Computed values

compound	method	remark	result
R-3m NiCl2(0001) on P63/mmc Zr2N2S(0001)	r2SCAN+rVV10	-	work of separation 0.424 J/m²; shortest distance across 3.12 Å; interface dipole -0.215 eV
SnO/ZrNCl heterobilayer	r2SCAN+rVV10 with HSE06 band edges	-	electron barrier from the lower sheet into the upper 2.38 eV
Pt5Se4(001) on AgScSe2(10-10)	r2SCAN+rVV10	-	shortest distance across 2.44 Å
MnGa(001) on Sm2O2S(01-11), lattice match 3	r2SCAN+rVV10	this method failed a lab check: work of separation	work of separation 1.16 J/m²
InP(110)/polar orthorhombic ZrO2(110) heterostructure	r2SCAN+rVV10 with HSE06 band edges	-	valence offset (film less substrate) 2.54 eV; conduction offset (film less substrate) -1.58 eV
Ti3SiC2(0001)/InP(110) stack, lattice match 3	r2SCAN+rVV10 with HSE06 band edges	this method failed a lab check: a barrier's change between two metals on one substrate	electron barrier 0.146 eV; hole barrier 1.24 eV
bilayer CdI2	r2SCAN+rVV10	this method failed a lab check: normal stiffness	normal stiffness 32.4 GPa/nm
P63/mmc Cr2AlC(0001) on P212121 BaSiO3(001)	r2SCAN+rVV10	-	shortest distance across 2.14 Å; interface dipole 3.53 eV